First-principles data

hydroxylated (101) face of α-cristobalite SiO2 with 4.9 OH nm⁻² present as single silanols, band of the antisymmetric C-H stretch of CH3 bonded to O (2 modes per cell) at the reacting site after the step O-HfCl3* + MeOH → O-HfCl2(OMe)* + HCl (earlier: HfCl4 binds at O-H and loses Cl as HCl), cell area 1.6 nm² | r2SCAN+rVV10 (remark: the product may have lower forms) | mean length of the stretching bonds: 1.094 Å | Cartesian force constant between the bond's two atoms (along the bond): 29.7 eV/Å²